| Crystal | Symmetry | Case | Theory | Remark | Mean electron mass [m_e] | measured |
|---|---|---|---|---|---|---|
| orthorhombic V2O5 | #59 | sheet, 2L | DFT (LDA) | - | 2.16 | - |
| GaP3O9 | Cc | - | r²SCAN+D3(BJ) | - | 0.56 | - |
| CdMg3Te4 | #6 | - | DFT (LDA) | - | 0.13 | - |
| Al2NP | #31 | - | DFT (LDA) | doubtful: the gap is so narrow that the bands may be inverted | 0.38 | - |
| MgCd4Se3Te2 | #160 | - | WC | - | 0.07 | - |
| BiSc2SbSe2Te4 | Pm | - | DFT-PBE | - | 0.40 | - |
| YSc2Al2N5 | #12 | - | revTPSS | - | 0.30 | - |
| MgZnCd2O4 | #6 | - | DFT-PBEsol | - | 0.13 | - |
| HfTi3O8 | #121 | - | DFT-r2SCAN | doubtful | 1.32 | - |
| ZnSiN2 | R3m | - | DFT-PBE | - | 0.20 | - |
| Cs3RbCl4 | #229 | - | DFT-PBE | - | 0.40 | - |
| orthorhombic GeS | Pnma | sheet, 1 layer | DFT (LDA) | - | 0.26 | - |
| WMoS2Se2 | Cm | - | PBE+D3(BJ) | doubtful | 0.59 | - |
| Ba4S3O | #221 | - | DFT-PBEsol | - | 0.44 | - |
| YScTa2O8 | #3 | - | WC | doubtful | 1.75 | - |
| Ge2BiSb3Te8 | #6 | - | r²SCAN+rVV10 | doubtful: the gap is so narrow that the bands may be inverted | 0.16 | - |
| Hf2TiS6 | #12 | sheet, 2L | PBE+D3(BJ) | - | 0.55 | - |
| NaLi7B4O10 | P1 | - | DFT-PBE | - | 0.69 | - |
| 2H-CdI2 | - | sheet, 2L | PBEsol+D3(BJ) | - | 0.42 | - |
| Mo3S4SeTe | #8 | - | PBE+D3(BJ) | - | 0.57 | - |
| In2SeS | R3m | sheet, 4 layers | rVV10 | - | 0.15 | - |
| MgCd2Zn3S3Se3 | #157 | - | PBE+D3(BJ)+U | - | 0.15 | - |
| CdI2-type SnSe2 | - | - | r²SCAN+rVV10 | - | 0.32 | electron mass 2.9 m_e (trigonal, density-of-states) |
| WMoS3Se | #8 | sheet, layer number N = 1 | r²SCAN+D3(BJ) | - | 0.40 | - |
| Bi2Br3I3 | #8 | sheet, layer number N = 1 | DFT-PBE | - | 0.47 | - |
| Cs3CuO | #194 | - | DFT-r2SCAN | - | 0.64 | - |
| Y3Sc2InN6 | #8 | - | DFT (LDA) | - | 0.31 | - |
| Sn2SSe3 | #7 | - | rev-vdW-DF2 | - | 0.30 | - |
| Sc2InAlN4 | #12 | - | DFT-PBE | doubtful | 0.63 | - |
| B12AsP | #160 | - | DFT-PBEsol | - | 0.36 | - |
| AlSe | C2/m | sheet, 4 layers | PBEsol+D3(BJ) | - | 0.37 | - |
| quartz (SiO2) | #154 | - | DFT-PBEsol | - | 0.50 | SiO2 (amorphous): electron mass 0.5 m_e (film, tunnelling effective mass, thermally grown thin oxide, Fowler-Nordheim tunnelling) |